Calculated properties

r²SCAN+rVV10 run on hydroxyl-terminated hexagonal La₂O₃(0001) with a surface OH density of 10.0 nm⁻², band of the La-O stretch of OH bonded to two La and Mo (mixed with the antisymmetric La-O stretch of O bonded to three La and Mo; one mode per cell) at the reacting site after the step O-H* + MoO2Cl2 → O-MoO2Cl* + HCl, 1.2 nm² surface cell (remark: such values missed their lab check in r2SCAN+rVV10; one of several forms of this termination; the product may have lower forms) finished: harmonic wavenumber = 395 1/cm
harmonic transition-state theory on RPBE//rev-vdW-DF2 run on reaction SiCl₄* → SiCl₃* + Cl* on Si-terminated tetragonal MoSi₂(112) precovered with 2.4 (CH₃)₃CN per nm², supercell area of 1.65 nm² (remark: the barrier may be too high, as the path starts above the reactants' lowest state; the surface itself rearranges; the layer rearranges into a higher form than its reference, and a lower one may exist; the barrier may be too low, as DFT didn't follow the whole path; may be too fast, as any rise to the separated fragments isn't counted; the reactant is unbound in this method, so this means little) finished: log10 k_f(200 °C) in s⁻¹ = -6.3, log10 k_f(300 °C) in s⁻¹ = -2.8, log10 k_f(400 °C) in s⁻¹ = -0.4
r²SCAN+rVV10 run on amorphous SiO2 with 4.1 OH per nm², reaction O-H* + O-InCl2* → (O)2InCl* + HCl (later ligand exchange; following O-H* + InCl3 → O-InCl2* + HCl; the grafted In is bonded to one O and one OH of the surface), 1.45 nm² cell (remark: not checked against measurements; may be largely strain; one patch of a glass that a learned potential made) finished: reaction energy ΔE with the products at infinite separation = 1.61 eV, reaction energy to the adsorbed products, before desorption = 1.33 eV, volatile by-product desorption energy = 0.28 eV
r²SCAN with HSE06 band edges run on rutile titanium dioxide (space group P4₂/mnm), interstitial Mo atom, at the chemical-potential limit giving the lowest formation energy, Δμ(Mo) = 0 eV (elemental reference) (remark: a lower state may be missing; the guest may have taken a host atom's site; not checked against measurements) finished: E_f(q = +4, E_F = E_VBM) = -9.00 eV
RPBE//r²SCAN+rVV10 run on Nb(110) surface carrying 4.3 adsorbed hydrogen atoms per nm², with no termination before adsorption, reaction 1/2 H2(g) → H(surface), 0.92 nm² supercell (remark: r2SCAN+rVV10 missed its lab check) finished: mean energy of reaction for building up this coverage from zero = -0.83 eV, incremental reaction energy, averaged from 3.3 per nm² up to this coverage = -0.84 eV
rev-vdW-DF2//r²SCAN+rVV10 run on C₂H₄ on 1L h-BN, free-standing, molecularly adsorbed at 0.74 per nm² (remark: not checked against measurements) finished: adsorption energy (negative if bound) = -0.18 eV
r²SCAN with semicore states run on non-crystalline Ga-Zn oxide of metal composition Ga:Zn = 1:2, O atom (bonded to 2 Ga and 1 Zn at 1.86 to 2.01 Å), sample 7, generated by quenching, no defect introduced (remark: such values missed their lab check; a learned potential made the glass) finished: oxygen-17 quadrupolar coupling C_Q = 6.20 MHz
r²SCAN on HSE06 geometries run on ferroelectric orthorhombic hafnium oxide, Lu-on-Hf substitution, charge +1, spin 1, about C1 symmetry, nucleus: O with 2 Hf at 2.12 to 2.16 Å, 1 Lu at 2.35 Å and 1 O at 2.36 Å, with the most spin (remark: a lower, rearranged state exists; the electron may be partly the host's own) finished: ¹⁷O nuclear quadrupole coupling e²Qq/h = -8.81 MHz, atomic spin population (Voronoi partitioning) = 0.548 electrons
HSE06 run on c-silicon, defect pair of substitutional Bi and substitutional Se, charge 0, spin 1/2, about C3v symmetry, nucleus: Si with 4 Si at 2.34 to 2.36 Å, 5.79 Å from the atom with the most spin, mean of 3 alike (remark: probably depends on the cell's size; the isotropic part lacks core polarization) finished: ²⁹Si principal hyperfine coupling constant (smallest in magnitude) = -18.6 MHz, ²⁹Si hyperfine parameter A_2 (principal values ordered by magnitude) = -18.8 MHz, ²⁹Si principal hyperfine coupling constant of largest magnitude = -20.1 MHz
RPBE//rev-vdW-DF2 run on reaction Al(Me-amd)I* → Al(Me-amd)* + I* on Al/Cu-terminated η2-CuAl(001) (axes b < c < a), Me-amd: N,N'-dimethylacetamidinate (remark: the saddle has no imaginary mode on a rigid slab) finished: reaction barrier measured from the adsorbed reactant = 0.77 eV
r²SCAN run on one additional H atom incorporated in an amorphous Ru₇₂B₂₈ matrix, single periodic cell, energetically preferred site, surrounded by Ru at 1.88, 1.91, 1.91, 1.97, 2.29 Å, static energies without ZPE (remark: this method missed its lab check on diffusion barriers; a learned potential made the glass) finished: solution energy E_sol at the lowest-energy site (per atom, referenced to H₂ gas) = 0.16 eV
r²SCAN run on non-crystalline Ga-Zn oxide of metal composition Ga:Zn = 2:1, O atom (bonded to 2 Ga and 1 Zn; 2.92 Å from the defect) at an O vacancy holding one H (charge +1; as H on metal; the missing O was bonded to 3 Ga; nearest metals Ga at 1.6 Å, Ga at 2.2 Å, Ga at 2.7 Å, Zn at 3.2 Å and Ga at 3.5 Å) (remark: not checked against measurements; a learned potential made the glass; without the cell's charged background, about 0.2 eV higher per unit of positive charge; with the core hole its sign may differ) finished: initial-state oxygen 1s core-electron binding energy minus its mean value in the film without defects = 0.03 eV, initial-state ΔBE(O 1s) vs. the same atom without the defect = -0.07 eV
HSE06 (relaxed in HSE06) run on interstitial O in amorphous InGaZnO4, at a site where it rests at charge 0 as a peroxide ion, with O bonded to Ga at 1.86 Å, and O bonded to Zn at 2.01 Å, In at 2.15 Å (remark: a learned potential made the glass; not checked against measurements, and a related check on crystals missed; one site in one model; includes a lasting rearrangement of the glass) finished: E(2−/0) - E_VBM = 1.47 eV
LAK on r²SCAN geometries run on amorphous In-Ga-Zn oxide (In:Ga:Zn = 10:1:1), O atom (bonded to 3 In and 1 Zn; 2.88 Å from the defect) at interstitial H (charge -1; as H on metal; nearest metals In at 1.7 Å, Zn at 2.2 Å, Ga at 3.0 Å, In at 3.1 Å and In at 3.5 Å) (remark: such values missed their lab check; a learned potential made the glass; usually not the lowest form at this charge; includes a lasting rearrangement of the glass) finished: oxygen-17 quadrupolar coupling C_Q = 2.28 MHz
binary-encounter-Bethe (BEB) theory on G0W0 levels//ωB97X-D3(BJ) run on gaseous Si(NMe2)4, name: tetrakis(dimethylamino)silane (remark: not checked against measurements) finished: electron-impact total ionization cross section (TICS) at 8 eV = 0.00203 Å², electron-impact total ionization cross section (TICS) at 10 eV = 1.11 Å², electron-impact total ionization cross section (TICS) at 12 eV = 2.44 Å², electron-impact total ionization cross section (TICS) at 15 eV = 5.89 Å², electron-impact total ionization cross section (TICS) at 20 eV = 14.3 Å², electron-impact total ionization cross section (TICS) at 30 eV = 26.5 Å²
rev-vdW-DF2 run on CH₃C(CH₃)CH₃(ads) on Si-terminated t-WSi₂(112) with preadsorbed Si (14.5 nm⁻²), supercell area of 1.24 nm² (remark: this method missed its lab check on clean surfaces; the surface itself rearranges; the layer rearranges into a lower form than its reference; an adsorbed state may be short-lived; the search may have missed a lower arrangement of the layer) finished: E_f (vs. CH₄(g), H₂(g)) = 1.16 eV, ΔΔE_ads vs. clean surface (positive = weaker binding) = -0.05 eV
r²SCAN run on ZrSi2 (space group Cmcm), free-standing 1.83 nm thick (001) film, 10 atomic layers, 300 K, current along [1-10] (remark: not checked against measurements) finished: ballistic-limit G/W (chemical potential shift Δμ = -0.2 eV) = 6.15 G₀/nm, ballistic-limit G/W (chemical potential shift Δμ = -0.1 eV) = 5.67 G₀/nm, ballistic-limit G/W (chemical potential shift Δμ = +0.1 eV) = 2.71 G₀/nm, ballistic-limit G/W (chemical potential shift Δμ = +0.2 eV) = 1.83 G₀/nm
LDA on r²SCAN+rVV10 geometries run on tetragonal (P4mm) PbZr₀.₅Ti₀.₅O₃(001) sandwiched between SrO-terminated SrVO₃(001) electrodes under short-circuit conditions, cation-plane thickness 17, (Zr,Ti)O₂ terminations, ordered Zr-Ti alloy, cubic SrVO₃ perovskite electrodes strained to the film, idealized abrupt single-domain model (remark: the same calculation in HSE06 missed its lab check; sensitive to spin; carriers spilled into the film in r2SCAN+rVV10, so barriers and fields reflect a pinned band edge, not the interface) finished: electron Schottky barrier height with polarization pointing away from the interface = 1.31 eV, electron SBH at the interface on the head side of the polarization vector = -0.34 eV, p-type Schottky barrier with polarisation pointing away from the interface = 1.06 eV, hole barrier Φ_h at the interface with positive bound polarization charge = 2.71 eV
HISS run on diamond-cubic germanium, defect pair of substitutional B and the vacancy, net spin moment: 1 μB for charge -2, 0 μB for charge -3 (remark: the pair isn't bound at some charges; this method missed its lab check) finished: E(3−/2−) - E_VBM = 0.83 eV, E_CBM - E(3−/2−) = 0.24 eV
rev-vdW-DF2 run on reaction cyclo[C(CH2CH3)CH2CH2CHCH]* → EtCpH* + H* on Al-terminated NiAl(100), EtCpH: 1-ethylcyclopentadiene (remark: not checked against measurements) finished: reaction energy with each species adsorbed separately = -0.46 eV
rev-vdW-DF2 run on reaction AlH3(N(CH3)3)* → AlH2(N(CH3)3)* + H* on Al/Ir-terminated IrAl(110) precovered with 6.8 Cl per nm², supercell area of 1.02 nm² (remark: this method missed its lab check on clean surfaces' barriers; the saddle has no imaginary mode on a rigid slab) finished: ΔE_TS relative to the clean surface (gas-phase reference for both) = 0.33 eV
HSE06 run on beta-silicon nitride (space group P6₃/m), defect pair of a B-on-Si substitution and a C-on-N substitution, N site with Si coordination number 3 and average bond distance 1.73 Å, supercell moment 0 μB for charge +2, 1 μB for charge +1 finished: E(1+/2+) - E_VBM = 0.15 eV, E_CBM - E(1+/2+) = 5.62 eV
transition-state theory on r²SCAN+rVV10 run on Hf₂Si₂O₅N₂ in non-crystalline form, reaction Hf-O + HBr → Hf-Br + H-O of one molecule with one Hf-O bond, at one 2.02 Å bond picked for a low transition state, with the attacked Hf bonded to 3 O and 2 N, and the leaving O to 1 Si and 1 Hf at an angle of 104° to the bond (remark: not checked against measurements; a learned potential made the glass; may be several orders of magnitude too high; the search is unsure in glasses with a metal; the attacked bond doesn't fully break; no tunnelling or back reaction) finished: intrinsic rate constant at 25 °C with the molecule in place at the bond (log10 of the value in s⁻¹) = 11.0, log10 of the reaction rate per bond in s⁻¹ at 25 °C, in equilibrium with the gas at 1 bar = -4.4
r²SCAN run on Ir (space group Fm-3m), cleavage through a sheet of V on Ir sites in the (111) plane, 3.91 V per nm² or 1 per 4 primitive cells of the plane, neutral cell, cut between atomic planes 2.22 Å apart, with V in the crystal before cleaving finished: net Bader charge of vanadium = 1.39 e, minimum V-Ir distance = 2.683 angstrom, elongation along the sheet normal = 0.00 angstrom